orthorhombic InScYN3 (010) (#44) (d_slab = 9.4 Å) was studied in optB88-vdW (remark: doubtful: it includes the strain energy of another functional's geometry), where its specific surface energy equals 1.1 J m⁻².
Within LDA, ε-InAu3 (100) (d_slab = 7.0 Å) is found to have a specific surface energy of 1.0 J m⁻².